With r2SCAN meta-GGA, we obtain for intermetallic NaLi4La3 (No. 123) a density of 3.35 g/cm3, an energy of cohesion of 2.36 eV atom⁻¹ and a total density of states (TDOS) at EF of 0.859 per eV per atom.